Calculated properties

| formula | symmetry | theory | theoretical bandgap [eV] |
|---|---|---|---|
| C5H7NO3 | Fdd2, orthorhombic | HSE | 5.08 |
| PoCl6F2 | P-1, triclinic | HSE | 1.63 |
| MnInBr2Cl | P21/m | HSE | 3.54 |
| AlAsS4 | P-42c | HSE | 3.08 |
| Cs2Zn3SiP4 | C222, orthorhombic | HSE | 1.26 |
| MnCo4Al5 | P4/mmm, tetragonal | r²SCAN | 0.00 |
| W4Cr5 | I4/mmm, tetragonal | r²SCAN | 0.00 |
| NbCrAl | Amm2 | HSE | 0.00 |
| Li4RhH6 | R-3c | HSE | 0.00 |
| La2ScRhPd2Sn3 | Amm2, orthorhombic | HSE | 0.00 |
| Ca3PdGa3Sn2 | P-62m, hexagonal | r²SCAN | 0.00 |
| LaCo2GeP | I4mm, tetragonal | HSE | 0.00 |
| Li3RhO4 | C2/m, monoclinic | r²SCAN | 0.79 |
| URuGa5 | P4/mmm, tetragonal | r²SCAN | 0.00 |
| ScHf2Ir4Zn | R-3m, rhombohedral | r²SCAN | 0.00 |
| Ca3Fe2O7 | Cmc21 | HSE | 0.00 |